Simulation summary

We ran r2SCAN+rVV10 on the ligand transfer O* + COF2 → O-COF* + F*, which hands F to a top Si atom (originally bonded to 4 O) on amorphous SiO2 (1.4 free OH per nm²) (simulation cell with a 1.45 nm² cross-section parallel to the surface) (remark: one patch of a glass that a learned potential made; the site is in a strained three-membered ring; the surface is metastable, as it has a lower form) and found that its new F–Si bond length in the product is 1.60 Å and its new C–O bond length in the product is 1.32 Å.